When Sc5YN6 [P4/mmm, #123] is calculated with DFT (r2SCAN), the formation energy is -2.14 eV per atom. When YHf3N4 [P63/mmc, #194] is calculated with DFT-PBEsol, the formation energy is -1.88 eV per atom. We ran SevenNet-l3i5 (machine-learned potential) on BaSrCa2Bi2O [I4mm] and found that its formation energy is -1.55 eV per atom. We ran rev-vdW-DF2 on SnPt3Se8 [P-3m1, #164] and found that its formation energy is -0.36 eV per atom. We ran hybrid DFT (HSE06) on CaAg4P2 [R-3m, #166] (remark: doubtful: it includes the strain energy of another functional's geometry) and found that its formation energy is -0.29 eV per atom. When LaCu2AsP [Cmcm, #63] is calculated with AM05 (remark: doubtful: it includes the strain energy of another functional's geometry), the formation energy is -0.70 eV per atom. When AgScInAl [Pmmm, #47] is calculated with hybrid DFT (HSE06) (remark: doubtful: it includes the strain energy of another functional's geometry), the formation energy is -0.33 eV per atom. We ran PBEsol+D3(BJ) on ordered Ba1.5Ca0.5Ag2SeTeF2 [I4mm, #107] (remark: doubtful: it includes the strain energy of another functional's geometry) and found that its formation energy is -2.08 eV per atom. When Ta3CoNi2Si3 [P3m1, #156] is calculated with hybrid DFT (HSE06) (remark: doubtful: it includes the strain energy of another functional's geometry), the formation energy is -0.17 eV per atom. When L12 Pt3Ag [Pm-3m, #221] is calculated with BLYP, the formation energy is 0.01 eV per atom. When ZrNb3Co [R3m, #160] is calculated with MS-PBEl (remark: doubtful: it includes the strain energy of another functional's geometry), the formation energy is 0.11 eV per atom. We ran DFT (LDA) on Y3RhZn2 [P4/mmm, #123] (remark: doubtful: it includes the strain energy of another functional's geometry) and found that its formation energy is -0.50 eV per atom.